With r2SCAN, we obtain for V2AlC MAX phase (P63/mmc) a mean atomic volume of 12 Å^3/atom.
Calculations on the zirconium titanium antimonide ZrTiSb (I4/mmm, tetragonal) (non-spin-polarized) with r2SCAN yield a ΔHf of -0.7 eV per atom.